rock-salt TaC, isolated Mo solute atom; r²SCAN (remark: it replaces Ta); solution enthalpy at the solid solubility limit 0.35 eV; misfit volume ΔV -0.8 Å³ per solute atom
TaNiB2 (Pnma), dilute Au solute; r²SCAN (remark: it replaces Ni); solution enthalpy at the solid solubility limit 2.56 eV; misfit volume ΔV 8.1 Å³ per solute atom
FeB-type TiSi, dilute B on the Si site; r²SCAN; solution enthalpy at the solid solubility limit 1.12 eV; misfit volume ΔV -8.2 Å³ per solute atom
AlNb$_2$C MAX phase, dilute N on the C site; r²SCAN; solution enthalpy at the solid solubility limit 0.90 eV; misfit volume ΔV 0.8 Å³ per solute atom
AlTiN2 (P4/mmm), dilute Pd solute; r²SCAN (remark: it replaces Al); solution enthalpy at the solid solubility limit 0.74 eV; misfit volume ΔV 7.2 Å³ per solute atom
GaRhHf (P-62m), isolated Mn solute atom; r²SCAN (remark: it replaces Rh); solution enthalpy at the solid solubility limit 0.20 eV; misfit volume ΔV 0.9 Å³ per solute atom; μ$_{solute}$ 3.3 μB
stannite-type SnHgCu$_2$Te$_4$, isolated Ru solute atom; r2SCAN+rVV10 (remark: it replaces Sn); solution enthalpy at the solid solubility limit 1.87 eV; misfit volume ΔV -23.7 Å³ per solute atom
ScGe$_2$ (Cmcm), dilute C on the Ge site; r²SCAN; solution enthalpy at the solid solubility limit 2.41 eV; misfit volume ΔV -14.2 Å³ per solute atom
Al$_8$Mn$_4$Ho (I4/mmm), isolated Sn solute atom; r²SCAN (remark: it replaces Al); solution enthalpy at the solid solubility limit 0.69 eV; misfit volume ΔV 7.5 Å³ per solute atom
Zn$_4$Pd$_{13}$La$_6$ (Im-3m), isolated Si solute atom; r²SCAN (remark: it replaces Zn); solution enthalpy at the solid solubility limit 0.39 eV; misfit volume ΔV -2.6 Å³ per solute atom
δ-TaN (Fm-3m), dilute Pd solute; r²SCAN (remark: it replaces Ta); solution enthalpy at the solid solubility limit 0.72 eV; misfit volume ΔV 11.4 Å³ per solute atom
D03 WTa$_3$, isolated Al solute atom; r²SCAN (remark: it replaces Ta); solution enthalpy at the solid solubility limit 0.39 eV; misfit volume ΔV -2.1 Å³ per solute atom; vacancy–solute binding energy at the most strongly binding neighbor site 0.35 eV
ε-Ag3Sn (Pmmn), dilute Cu solute; r²SCAN (remark: it replaces Ag); solution enthalpy at the solid solubility limit 0.34 eV; misfit volume ΔV -5.8 Å³ per solute atom
ScSbSe (P4/nmm), isolated Mg solute atom; r²SCAN (remark: it replaces Sc); solution enthalpy at the solid solubility limit 0.10 eV; misfit volume ΔV 2.1 Å³ per solute atom
L12 FePt3 (Pm-3m), dilute La solute; r²SCAN (remark: it replaces Fe); solution enthalpy at the solid solubility limit 2.52 eV; misfit volume ΔV 17.0 Å³ per solute atom
hexagonal TaSi$_2$, isolated P solute atom; r²SCAN (remark: it replaces Si); solution enthalpy at the solid solubility limit 0.70 eV; misfit volume ΔV -1.1 Å³ per solute atom
D019 PtCo$_3$, isolated Mn solute atom; r²SCAN (remark: it replaces Co); solution enthalpy at the solid solubility limit 0.98 eV; misfit volume ΔV 3.0 Å³ per solute atom; μ$_{solute}$ 3.5 μB
rock-salt ZrC (Fm-3m), dilute Ir solute; r²SCAN (remark: it replaces Zr); solution enthalpy at the solid solubility limit 3.05 eV; misfit volume ΔV -6.6 Å³ per solute atom
CuAu-I-type IrMn, isolated Cu solute atom; r²SCAN (remark: it replaces Ir); solution enthalpy at the solid solubility limit 0.02 eV; misfit volume ΔV -0.2 Å³ per solute atom
Zn$_2$EuGe$_2$ (P4/nmm), isolated As solute atom; r²SCAN (remark: it replaces Ge); solution enthalpy at the solid solubility limit 0.46 eV; misfit volume ΔV 2.8 Å³ per solute atom
TaHf$_5$C$_6$ (C2/m), isolated Cu solute atom; r²SCAN (remark: it replaces C); solution enthalpy at the solid solubility limit 2.31 eV; misfit volume ΔV 8.9 Å³ per solute atom
MnP-type PtSi, isolated P solute atom; r²SCAN (remark: it replaces Si); solution enthalpy at the solid solubility limit 1.40 eV; misfit volume ΔV 1.0 Å³ per solute atom
Cu3Au-type PtNi$_3$, isolated Hf solute atom; r²SCAN (remark: it replaces Ni); solution enthalpy at the solid solubility limit 1.76 eV; misfit volume ΔV 9.3 Å³ per solute atom; μ$_{solute}$ -0.1 μB
Mg$_2$BaGe$_2$ (I4/mmm), isolated Ta solute atom; r²SCAN (remark: it replaces Mg); solution enthalpy at the solid solubility limit 1.04 eV; misfit volume ΔV -4.4 Å³ per solute atom